Ni₃Rh(100) (I4/mmm), t_film = 3.5 Å by vdW-DF2 => net magnetization 0.78 μ_B/atom